Computed values

| formula | space group | method | volume-normalized absorption cross section of a small nanosphere in water (400–700 nm) [μm²/μm³] | volume-normalized absorption cross section of a small nanosphere in water (700–1350 nm) [μm²/μm³] |
|---|---|---|---|---|
| MnTeO<sub>2</sub> | No. 166 | r²SCAN+U | 36 | 5.6 |
| NbCrB<sub>4</sub> | No. 71 | r2SCAN | 16 | 3.8 |
| NiIrPt | P4/nmm | r2SCAN | 11 | 2.0 |
| Ca6Ag16P | Im-3m | r2SCAN | 36 | 4.2 |
| Hf<sub>2</sub>ZnSi<sub>2</sub> | No. 12 | r2SCAN | 12 | 4.7 |
| MgPd<sub>2</sub>As | No. 63 | r2SCAN | 21 | 6.2 |
| ScAu<sub>4</sub> | No. 87 | r2SCAN | 14 | 3.7 |
| La<sub>2</sub>Pt<sub>4</sub>CuGa<sub>3</sub> | No. 115 | r2SCAN | 20 | 5.5 |
| Ti<sub>5</sub>Ru<sub>4</sub>Cu | No. 123 | r2SCAN | 7.5 | 3.8 |
| PdAu4 | C2/m | r2SCAN | 24 | 5.0 |
| Bi<sub>10</sub>Se<sub>3</sub> | No. 166 | r²SCAN+rVV10 | 8.1 | 2.9 |
| Sc<sub>4</sub>CuGa<sub>3</sub> | No. 166 | r2SCAN | 14 | 4.1 |
| ZrCoAl | P-62m | r2SCAN | 11 | 3.1 |
| CaAg<sub>4</sub>Al<sub>6</sub> | No. 187 | r2SCAN | 13 | 3.3 |
| Ta<sub>4</sub>RhIr<sub>3</sub> | No. 47 | r2SCAN | 8.7 | 8.1 |
| Ni<sub>2</sub>AuAl<sub>2</sub> | No. 127 | r2SCAN | 13 | 7.3 |